Task: estimate the r²SCAN result for interstitial Hf (Hf_{i}) diffusion in θ-Al2O3 in C2/m (path: the lowest for long-range travel along one line, charge +2) (remark: depends on the cell's size; a rival form or path lies close; not checked against measurements).
Answer: migration barrier at a hydrostatic volumetric strain of -1.5% 2.569 eV, migration barrier at a hydrostatic volumetric strain of +1.5% 2.817 eV, Em at -2% biaxial (001) in-plane strain 2.841 eV, Em at +2% biaxial (001) in-plane strain 2.633 eV, migration barrier Em, uniaxially stressed along [100] to -1% strain 2.800 eV and migration barrier Em, uniaxially stressed along [100] to +1% strain 2.586 eV

Task: estimate the r²SCAN result for interstitial Zr (Zr_{i}) diffusion in cubic Sc2O3 (path: the lowest for long-range travel, charge +4) (remark: not checked against measurements).
Answer: migration barrier at a hydrostatic volumetric strain of -1.5% 2.827 eV, migration barrier at a hydrostatic volumetric strain of +1.5% 2.547 eV, minimum hopping barrier among orientations at ε_biaxial = -2% in the (001) plane 2.768 eV, minimum hopping barrier among orientations at ε_biaxial = +2% in the (001) plane 2.270 eV, lowest migration barrier over all orientations with uniaxial stress along [110] giving -1% strain 2.695 eV and lowest migration barrier over all orientations with uniaxial stress along [110] giving +1% strain 2.616 eV